crystal, symmetry, case, functional, calculated bandgap [eV], experiment
zinc-blende CdS, -, at a pressure of 2 GPa, PBE0, 3.0, "CdS (sphalerite, F-43m) at ambient pressure: band gap = 2.42 eV (298 K)"
ordered Zn0.5Cd0.5Se0.5Te0.5, #25, -, HSE06@PBE, 1.4, -